Simulation summary

## zinc-blende GaP in F-43m, Li on Ga's site
DD-RSH-CAM results
remark: may be too deep
(-/2-) CTL above the VBM: 0.61 eV
(-/2-) CTL below the CBM: 1.70 eV

## cubic diamond (carbon), germanium-magnesium pair (Ge_C–Mg_C), net spin 0 μB at charge 0 and 1 μB at charge -1
HISS results
remark: it has rearranged away from the named sites; this method missed its lab check
(0/-) CTL above the VBM: 4.93 eV
(0/-) CTL below the CBM: 1.09 eV

## Mg3CdTe4 in P-43m, Ta on Mg's site, an ordered alloy
G0W0@r2SCAN + r2SCAN+rVV10 relaxation energies results
remark: spin-orbit coupling matters here, and is left out; less sure for a partly filled d or f shell; an unsure finite-size correction; the host's gap may be too narrow; not converged with the cell's size; not checked against measurements
(3+/2+) CTL above the VBM: 0.67 eV

## wurtzite zinc oxide in P63mc, copper-nitrogen pair (Cu_Zn–N_O), in its lowest form at each charge
DD-r2SCAN results
remark: not checked against measurements
(0/-) CTL above the VBM: 2.01 eV
pressure dependence of the (0/-1) level above EV, d(ET − EV)/dP: -2 meV/GPa
d(EC − ET)/dp, 0/-1 level: 17 meV/GPa

## rock-salt lead(II) sulfide, hydrogen on the sulfur site (H_S)
DD-RSH-CAM + a hydrogenic model with r2SCAN's band mass results
remark: spin-orbit coupling matters here, and is left out; this method missed its lab check
(+/0) CTL above the VBM: 0.59 eV
(+/0) CTL below the CBM: 0.00 eV

## Ag-for-Mo substitution in a freestanding 2H-phase MoTe2 monolayer
r2SCAN+rVV10 results
remark: such values missed their lab check
(+/0) CTL above the VBM: 0.13 eV
(+/0) CTL below the CBM: 1.05 eV
absolute (+1/0) transition level (vacuum level = 0): -4.95 eV
(0/-) CTL above the VBM: 0.85 eV
(0/-) CTL below the CBM: 0.32 eV
absolute (0/-1) transition level (vacuum level = 0): -4.22 eV

## hexagonal gallium nitride, magnesium-vacancy pair (Mg_Ga–V_N), net spin 0 μB at charge +2 and 1 μB at charge +1
HSE06 results
remark: one charge is never the lowest (negative U)
(2+/+) CTL above the VBM: 0.83 eV
(2+/+) CTL below the CBM: 2.38 eV

## IGZO in P2/m, zinc-vacancy pair (Zn_Ga–V_Ga), with its cations ordered, net spin 3 μB at charge +1 and 2 μB at charge 0, in a metastable form at charge +1
HSE06 results
remark: the same atoms are lower as another defect
(+/0) CTL above the VBM: 0.44 eV
(+/0) CTL below the CBM: 2.58 eV

## ordered ZnSe0.25S0.75 in P-43m, arsenic on the zinc site (As_Zn), an ordered alloy
G0W0@r2SCAN + r2SCAN relaxation energies results
remark: the host's gap may be too narrow; not converged with the cell's size; not checked against measurements
(+/0) CTL above the VBM: 2.18 eV
(0/-) CTL above the VBM: 2.69 eV

## beta-silicon nitride, vacancy-hydrogen pair (V_Si–H_i), net spin 0 μB at charge +1 and 1 μB at charge 0, in a metastable form at charge 0
DD-r2SCAN results
remark: the same atoms are lower as another defect
(+/0) CTL above the VBM: 2.02 eV
(+/0) CTL below the CBM: 4.93 eV

## monoclinic HfO2 in P21/c, C on O's site next to Sr on Hf's site, in its lowest form at each charge
DD-r2SCAN results
remark: the pair may not be bound; its two charges lie on unlike sites or axes; not checked against measurements
(2-/3-) CTL above the VBM: 4.34 eV
pressure dependence of the (-2/-3) level above EV, d(ET − EV)/dP: 38 meV/GPa
d(EC − ET)/dp, -2/-3 level: -30 meV/GPa

## HfSiO4 in I41/amd, Y on Hf's site next to Y on Hf's site, in its lowest form at each charge
HSEsol results
remark: not checked against measurements
(0/-) CTL above the VBM: 0.47 eV
pressure dependence of the (0/-1) level above EV, d(ET − EV)/dP: -2 meV/GPa
d(EC − ET)/dp, 0/-1 level: 24 meV/GPa

## 4H-silicon carbide in P63mc, hydrogen-oxygen pair (H_i–O_i), net spin 1 μB at charge 0 and 0 μB at charge -1, in a metastable form at charge -1
DD-r2SCAN results
remark: one charge is never the lowest (negative U)
(0/-) CTL above the VBM: 3.30 eV
(0/-) CTL below the CBM: 0.20 eV

## rutile germania, lanthanum on the germanium site (La_Ge)
HSE06 results
remark: less sure for a partly filled d or f shell; the host's gap may be too narrow; not checked against measurements
(0/-) CTL above the VBM: 0.76 eV
(0/-) CTL below the CBM: 3.01 eV

## diamond cubic Si in Fd-3m, As on Si's site next to interstitial Si, net spin 1 μB at charge 0 and 0 μB at charge -1
DD-r2SCAN results
remark: it has rearranged away from the named sites
(0/-) CTL above the VBM: 0.76 eV
(0/-) CTL below the CBM: 0.39 eV

## zirconium silicate in I41/amd, lithium on the silicon site (Li_Si)
r2SCAN with HSE06 band edges + a polaron self-interaction correction results
remark: the host's gap may be too narrow; the carriers probably lie mostly on the host's atoms
(0/2-) CTL above the VBM: 2.09 eV
(0/2-) CTL below the CBM: 4.36 eV

## an extra Ni atom in amorphous HfAl2O5, mean over cells' lowest sites
DD-PBE0 on r2SCAN geometries results
remark: not checked against measurements; a learned potential made the glass
(3+/2+) CTL above the VBM: 1.16 eV
(2+/+) CTL above the VBM: 4.23 eV
(+/-) CTL above the VBM: 5.20 eV

## Y_Mo-V_S defect pair in a free-standing 2H-MoS2 monolayer
HSE06 results
remark: a charge is only barely stable; such values missed their lab check
(-/2-) CTL above the VBM: 2.10 eV
(-/2-) CTL below the CBM: 0.12 eV
absolute (-1/-2) transition level (vacuum level = 0): -4.27 eV

## wurtzite AlN in P63mc, Au on Al's site, net spin 3 μB at charge +1 and 2 μB at charge 0
r2SCAN results
remark: this method missed its lab check
(+/0) CTL above the VBM: 0.77 eV
(+/0) CTL below the CBM: 4.14 eV

## MgZnO2 in Pmc21, Ce on Zn's site, an ordered alloy
DD-RSH-CAM results
remark: less sure for a partly filled d or f shell; the host's gap may be too wide; not checked against measurements
(2+/+) CTL above the VBM: 3.10 eV
(2+/+) CTL below the CBM: 2.64 eV

## CuAu-ordered Ga0.5Al0.5As, iron on the aluminum site (Fe_Al), an ordered alloy
HSE06 results
remark: less sure for a partly filled d or f shell; this method missed its lab check
(0/-) CTL above the VBM: 0.58 eV
(0/-) CTL below the CBM: 1.27 eV

## Bi3SbTe6 in R-3m, hydrogen interstitial defect (H_i), an ordered alloy
DD-RSH-CAM results
remark: a lower state may be missing; spin-orbit coupling matters here, and is left out; this method missed its lab check
(+/-) CTL above the VBM: 0.37 eV
(+/-) CTL below the CBM: 0.19 eV

## rhombohedral BaTiO3 in R3m, Mo on Ba's site
HSE06 results
remark: a charge may not be stable; less sure for a partly filled d or f shell; the host's gap is unsure
(2+/+) CTL above the VBM: 2.62 eV
(2+/+) CTL below the CBM: 1.53 eV

## CdI2-type hafnium disulfide, nickel interstitial defect (Ni_i)
HSE06 results
remark: a lower state may be missing; less sure for a partly filled d or f shell; a charge may not be stable; this method missed its lab check
(2+/+) CTL above the VBM: 1.27 eV
(2+/+) CTL below the CBM: 0.60 eV
(+/0) CTL above the VBM: 1.35 eV
(+/0) CTL below the CBM: 0.51 eV